Calculated properties

[ωB97X-D3(BJ)] vapor-phase conversion of TaH3I2 and SiH4 into TaH4I and SiH3I by exchange of ligands: length of the reacting Ta–I bond in the first reactant = 2.59 Å, Mayer bond order (MBO) of the reactive Ta–I bond in the first reactant = 1.25, Hirshfeld partial charge on the Ta atom of the first reactant = 0.38 e, d(Si–H) of the reacting bond in the second reactant = 1.48 Å, Mayer's bond order for the reacting silicon-hydrogen bond in the second-listed reactant = 0.96, Hirshfeld atomic charge q(Si) in the second reactant = 0.29 e
[ωB97X-D3(BJ)] gas-phase reaction of TaI5 with (CH3)2NNH2 to form Ta(CH3N(CH3)NH)I4 by proton transfer and HI elimination: length of the reacting Ta–I bond in the first reactant = 2.61 Å, Mayer bond order (MBO) of the reactive Ta–I bond in the first reactant = 1.26, Hirshfeld partial charge on the Ta atom of the first reactant = 0.34 e, d(H–N) of the reacting bond in the second reactant = 1.01 Å, Mayer's bond order for the reacting hydrogen-nitrogen bond in the second-listed reactant = 0.99
[ωB97X-D3(BJ)] the transition state of the gas-phase ligand exchange TaI5 + Al(N(CH3)2)3 → Ta(N(CH3)2)I4 + Al(N(CH3)2)2I, singlet path, step 2 of 2: Ta–I distance (bond broken in the reaction) = 2.99 Å, MBO of the Ta–I bond that breaks in the reaction = 0.53, Al–N distance (bond broken in the reaction) = 3.03 Å, MBO of the Al–N bond that breaks in the reaction = 0.05, Ta-N bond distance (bond that forms during the reaction) = 1.98 Å, tantalum-nitrogen bond order from Mayer analysis for the bond that the reaction forms = 1.18